DFT results

We ran DFT-r2SCAN on the tetragonal Nb2RhCo(110) surface (P4/mmm, no. 123) (5.9 Å film) and found that its mean density of states in a window of roughly ±0.2 eV centred on E_F is 1.174 states/eV per atom.
We ran DFT-HSE06 on the (11-20) surface of Mg4PtSi2 (R-3m) (6.6 Å film) and found that its mean density of states in a window of roughly ±0.2 eV centred on E_F is 0.320 states/eV per atom.
We ran HISS+SOC on the hexagonal ScPtNiGa(10-10) surface (P6_3mc, no. 186) (7.2 Å film) and found that its mean density of states in a window of roughly ±0.2 eV centred on E_F is 0.441 states/eV per atom.
We ran DFT-PBEsol on a (100)-oriented slab of Mg2Ru2Sn (about 10 Å thick (on the ordered crystal's own axes)) and found that its mean density of states in a window of roughly ±0.2 eV centred on E_F is 0.976 states/eV per atom.
We ran r2SCAN+D4 on the tetragonal Mg3Au2In(101) surface (P4/mmm, no. 123) (9.5 Å film) (remark: doubtful) and found that its mean density of states in a window of roughly ±0.2 eV centred on E_F is 0.310 states/eV per atom.
When the (001) surface of ZrTiN (C2/m) (4.9 Å film) is calculated with r2SCAN+SOC (remark: doubtful: the average over energy may be far from the value at the Fermi level itself, and can even change the other way), the mean density of states in a window of roughly ±0.2 eV centred on E_F is 0.999 states/eV per atom.
We ran PBEsol+D3(BJ) on the tetragonal Mg5Zn4Al4(101) surface (I4/m, no. 87) (7.6 Å film) (remark: doubtful) and found that its mean density of states in a window of roughly ±0.2 eV centred on E_F is 0.421 states/eV per atom.
When monoclinic Ag2Te2S (C2/m, no. 12) is calculated with DFT-PBEsol, the mean density of states in a window of roughly ±0.2 eV centred on E_F is 0.428 states/eV per atom, the shear modulus (VRH average) is 9.08 GPa, the Young's modulus E in the Hill approximation is 25.83 GPa, the ν_H is 0.423, the longitudinal wave velocity of the polycrystalline aggregate is 3.255 km s⁻¹ and the aggregate shear-wave velocity V_S is 1.190 km s⁻¹.
When monoclinic Pd4CuSn (C2/m, no. 12) is calculated with DFT-r2SCAN, the mean density of states in a window of roughly ±0.2 eV centred on E_F is 0.387 states/eV per atom.
When the orthorhombic La2InGe(110) surface (Amm2, no. 38) (9.4 Å film) is calculated with DFT-HSE06, the mean density of states in a window of roughly ±0.2 eV centred on E_F is 0.615 states/eV per atom.
We ran DFT-r2SCAN on the (110) surface of Sc4Zr5 (I4/mmm) (20.2 Å film) and found that its mean density of states in a window of roughly ±0.2 eV centred on E_F is 1.386 states/eV per atom.
We ran DFT-r2SCAN on CoPt (R3m) and found that its mean density of states in a window of roughly ±0.2 eV centred on E_F is 0.874 states/eV per atom, its spin polarisation near the Fermi level is -51.95 % and its largest atomic spin magnetic moment is 2.134 μ_B. As measured, CoPt (CuAuI type, P4/mmm) has an ordered moment of 1.6 μB (for Co, ordered).